orthorhombic Ti<sub>3</sub>Nb (Amm2, No. 38) by OFR2 -> calculated band gap 0.00 eV; vs measured: Ti3Nb (phase not stated): band gap 0 eV (a metal, no gap)
VCr4Al (P4/mmm) by PBEsol -> transverse speed of sound in a polycrystal 3.935 km/s, elastic Debye temperature 568.8 K
NbWMo2 (Fm-3m), neutral Nb vacancy, 32-atom cell by PBEsol -> density of states within about 0.4 eV of the Fermi level 0.654 states/eV per atom
LaPd9In2 (P4/mmm) by r2SCAN -> density of states within about 0.4 eV of the Fermi level 0.596 states/eV per atom
BaAgGaGe2 (I-4m2), (100) surface, 6.9 Å film by PET-MAD-S 1.6 (machine-learned potential) -> surface energy 0.74 J/m2
orthorhombic CuSbTe (Pnma, No. 62), zinc substitutional on copper (ZnCu), sublattice concentration 1/8 by BEEF-vdW -> substitution energy -0.04 eV
orthorhombic CaMnOS (Cmc2<sub>1</sub>, No. 36) by r2SCAN (remark: not the ground state) -> largest spin moment on one atom 4.057 μB
cubic TaMo<sub>3</sub> (Fm-3m, No. 225) by PBEsol -> calculated band gap 0.00 eV